[r²SCAN+rVV10] film of TiTe₂(0001) [P3̄m1] on AgInO₂(011̄2) [R3̄m]: shortest interatomic distance across the interface = 3.04 Å, interface dipole barrier = -0.286 eV
[r²SCAN+rVV10] W(110) in contact with TiO2-ended SrTiO₃(001) (remark: this method failed a lab check: a work of adhesion's change between two substrates): interface separation energy = 2.17 J/m^2, adhesion energy Wad (capped at twice the metal's surface energy) = 2.17 J/m^2, contact angle θ = 116 deg
[r²SCAN+rVV10 with HSE06 band edges] film of ZnF₂(110) [P4₂/mnm] on InGaSb₂(100) [P4̄m2] [zincblende (110)], coincidence cell 2: valence band step from the substrate to the film = -5.33 eV, conduction band step from the substrate to the film = 0.715 eV
[r²SCAN+rVV10 with HSE06 band edges] Ni₃Sn₄(001) [C2/m]/Sb₂Se₃(100) [Pnma] (remark: this method failed a lab check: a barrier's change between two metals on one substrate): electron Schottky barrier = 0.168 eV, hole Schottky barrier = 1.17 eV